formula & space group & case & theory & remark & result \\
\hline
HfZrO$_{4}$ & Pc & Cr-on-Hf substitution (CrHf), total spin moment of 1 μB in the +1 charge state and 2 μB in the 0 charge state & HSE06 & the host also self-traps holes; such energies were too low in their lab check & vertical excitation energy from the VBM to the defect level, initial charge state +1 2.40 eV \\
hexagonal La$_{2}$O$_{3}$ & P-3m1 & Ti-on-La substitution (TiLa), total spin moment of 0 μB in the +1 charge state and 1 μB in the 0 charge state & HISS & such values missed their lab check & E$_{opt}$ (vertical), electron photoionization to the conduction band from charge 0 3.26 eV \\